{"compound": "monoclinic InGaAl2P3Sb", "space_group": "Cm", "method": "PBEsol", "B0 [GPa]": 71}
{"compound": "tetragonal BaCuSn3", "space_group": "I4mm", "method": "PET-OMat-S (machine-learned potential)", "B0 [GPa]": 47}
{"compound": "trigonal La2Ag2SiGa", "space_group": "P3m1", "method": "PET-OMat-S (machine-learned potential)", "B0 [GPa]": 62}
{"compound": "tetragonal LaRu2AsP", "space_group": "I4mm", "method": "SevenNet-0 (machine-learned potential)", "B0 [GPa]": 106}